Calculated properties

hybrid DFT (HSE06) gives K3TaSe4 (potassium tantalum selenide) in No. 217 a theoretical Eg (direct) of 2.84 eV. DFT (r2SCAN) predicts that OsP4 (osmium phosphide) in No. 12 has a magnetization M of 0.00 μB/atom. r2SCAN+rVV10 gives SrPdBi intermetallic in No. 62 a theoretical energy band gap of 0.00 eV. r2SCAN with spin-orbit coupling predicts that Pt2Bi3Te in P3m1 has a mean spin-splitting energy ⟨ΔE⟩ at EF (r²SCAN) of 101 meV. DFT (r2SCAN) predicts that B2C2Mg in No. 58 has an atomic volume of 9.2 Å3/atom. r2SCAN+rVV10 gives Ca3InS4 (calcium indium sulfide) in No. 139 an atomic volume of 22.8 Å3/atom. DFT (r2SCAN) predicts that Sr6Si2C in I4/m has a heat of formation of -0.08 eV/atom. r2SCAN+rVV10 predicts that NaAlTe2 in Fdd2 has a ρ_calc of 4.02 g cm⁻³, an E_compound − E_competing phases of 6 meV per atom and an E_coh of 3.28 eV/atom.